Simulation summary

We ran r2SCAN on a Zn atom (with a share of the trapped electrons; neighbours O at 1.96, 2.10 and 2.49 Å; nearest metal Ga at 2.60 Å; 2.11 Å from the defect) at an O vacancy holding one H (charge -1; as H on metal; the missing O was bonded to 2 In and 2 Zn; nearest metals Zn at 1.8 Å, In at 2.1 Å, Zn at 2.1 Å, In at 2.4 Å and Ga at 3.3 Å) in a-InGaZnO4 (cooling rate 270 K/ps) (remark: a learned potential made the glass; it may ionize in a larger cell; metals trap two of the electrons, and in HSE06 such forms are almost never as stable as charge +1) and found that its Δn_s in the atomic sphere relative to the same atom without the defect is 0.12.